Simulation summary

r2SCAN+rVV10 predicts that AuCN in P6mm has an average net Bader charge per Au atom of 0.43 e, an average net Bader charge per C atom of 0.97 e and an average net Bader charge per N atom of -1.40 e.

r²SCAN predicts that Rh6In5Al intermetallic in Cmmm has an average net Bader charge per Rh atom of -0.88 e, an average net Bader charge per In atom of 0.69 e and an average net Bader charge per Al atom of 1.81 e.

r²SCAN predicts that KLiMo4Nd2O16 in C2/c has an average net Bader charge per K atom of 0.90 e, an average net Bader charge per Li atom of 0.92 e, an average net Bader charge per Nd atom of 2.32 e, an average net Bader charge per Mo atom of 2.75 e and an average net Bader charge per O atom of -1.09 e.

r2SCAN+rVV10 predicts that the silver iridium bromide Ag3IrBr7 in Cm has an average net Bader charge per Ag atom of 0.54 e, an average net Bader charge per Ir atom of 0.73 e and an average net Bader charge per Br atom of -0.34 e.

r2SCAN+U predicts that the calcium molybdenum oxide Ca6MoO8 in I4/mmm has an average net Bader charge per Ca atom of 1.54 e, an average net Bader charge per Mo atom of 2.24 e and an average net Bader charge per O atom of -1.44 e.

r²SCAN predicts that the titanium vanadium carbide Ti5VC3 in C2/m has an average net Bader charge per Ti atom of 1.27 e, an average net Bader charge per V atom of 0.70 e and an average net Bader charge per C atom of -2.35 e.

r2SCAN+rVV10 gives the potassium copper plutonium selenide KCuPuSe3 in Cmcm an average net Bader charge per K atom of 0.82 e, an average net Bader charge per Cu atom of 0.35 e, an average net Bader charge per Pu atom of 1.78 e and an average net Bader charge per Se atom of -0.98 e.

r²SCAN gives TaMnAl intermetallic in R-3m an average net Bader charge per Ta atom of 0.43 e, an average net Bader charge per Mn atom of -0.61 e and an average net Bader charge per Al atom of 0.18 e.